Calculated properties

r2SCAN, harmonic run on Lu2InH2 (I4/mmm), element: In finished: root-mean-square displacement of In along one axis at 298 K by r2SCAN = 0.091 Å